First-principles data

* rhombohedral Al2TeSe [R3m]: HSE06 theoretical Eg^dir 2.060 eV
* RuCo2Cu [C2/m]: LDA (remark: not the ground state) theoretical E_gap 0.00 eV
* tetragonal Ga2AlAs2Sb [I-4m2]: GW (G0W0 from PBE) theoretical E_gap 0.85 eV
* HfTiS4 [I-4m2], at 5 GPa: PBEsol mean atomic volume 19.1 Å³ per atom
* LiNi2Sn [Fm-3m], +2% biaxial strain in the (110) plane, other dimensions held: PBE density of states N(E) averaged over approximately EF ± 0.2 eV 0.661 states/eV per atom, mean Fermi velocity ⟨vF⟩ 5.049 10⁵ m/s, strain energy per atom 7.912 meV per atom, ⟨σ∥⟩ (tension positive) 4.582 GPa
* tetragonal YRu2P2 [I4/mmm], [001] axis strained uniaxially by +1%: r2SCAN mean atomic volume 15.7 Å³ per atom
* cubic CdCuAl4O8 [F-43m], +2% biaxial strain parallel to (001): PBE magnetization M 0.07 Bohr magnetons per atom
* InGaSeTe [R3m]: SevenNet-0+D3(BJ) (machine-learned potential) bulk modulus B 27 GPa
* monoclinic Sc2In2AlGaN6 [Pm], -1% biaxial strain parallel to (010): PET-MAD-S 1.6 (machine-learned potential) mean atomic volume 10.7 Å³ per atom
* rhombohedral Co7NiSi8 [R3], -0.75% biaxial strain parallel to (0001): PBEsol density of states N(E) averaged over approximately EF ± 0.4 eV 0.297 states/eV per atom, strain energy per atom 1.720 meV per atom, ⟨σ∥⟩ (tension positive) -3.439 GPa
* orthorhombic La3Ti2N3O4 [Immm]: PBE theoretical Eg^dir 1.023 eV
* vacancy-ordered double perovskite Rb2TeBr6 [Fm-3m]: MACE-MPA-0 (machine-learned potential) GH 4.40 GPa, polycrystalline Young's modulus (Hill) 11.40 GPa, elastic stiffness constant C11 13.61 GPa, elastic stiffness constant C12 7.08 GPa, elastic stiffness constant C44 5.38 GPa, VRH Poisson's ratio 0.295
* monoclinic CdSn2GeO4 [Cm], under 3 GPa pressure: optB88-vdW theoretical Eg^dir 0.845 eV
* hexagonal HfSiC2 [P6_3mc], [11-20] axis strained uniaxially by -1.5%: CHGNet 0.3.0 (machine-learned potential) mean atomic volume 12.7 Å³ per atom
* monoclinic NiFeF5 [C2/c]: PBE+U largest single-site spin moment (m_max) 4.430 μB
* orthorhombic In6Ga2Te7S [Amm2], under 3 GPa pressure: r2SCAN a-axis lattice constant 6.785 angstrom, unit-cell edge length b 11.52 angstrom, c-axis lattice parameter 11.52 angstrom, ρ 6.466 g/cm³, mean NN distance 2.809 angstrom, minimum first-shell coordination distance d_min of In 2.493 angstrom
* ZnSnO3 [R32]: rigid-ion Morse (force field) bulk modulus B 160 GPa
* monoclinic ruthenium tetroxide (RuO4) [C2/c], [001] axis strained uniaxially by -0.8%: HSE06@PBE theoretical E_gap 3.68 eV
* rhombohedral CdZnSSe [R3m]: PBE (remark: without LO-TO splitting) top zone-centre optical mode 283 cm^-1
* monoclinic Fe2RuNi [P2/m], using the Fe2CoNi cell parameters: LDA magnetization M 0.31 Bohr magnetons per atom
* orthorhombic SrNiOTe [Cmcm]: PBEsol a-axis lattice constant 4.447 angstrom, unit-cell edge length b 19.22 angstrom, c-axis lattice parameter 3.862 angstrom, ρ 5.834 g/cm³, mean NN distance 2.223 angstrom, minimum first-shell coordination distance d_min of Sr 2.573 angstrom
* GaAlO3 [R32], R32 order with 12% unlike pairs: LDA (remark: doubtful: it includes the strain energy of another functional's geometry) E − E(R-3 ordering) 7.907 meV per atom
* tetragonal CaMnBi2 [P4/nmm], +1.2% biaxial strain parallel to (100): PBEsol magnetization M 0.00 Bohr magnetons per atom
* ScTaSe2Te2 [P3m1], +2% uniaxial strain along [11-20]: PBE+D3(BJ) a-axis lattice constant 3.545 angstrom, c-axis lattice parameter 13.52 angstrom, ρ 7.101 g/cm³, mean NN distance 2.694 angstrom, minimum first-shell coordination distance d_min of Sc 2.570 angstrom, d_max from Sc to its first coordination shell 2.575 angstrom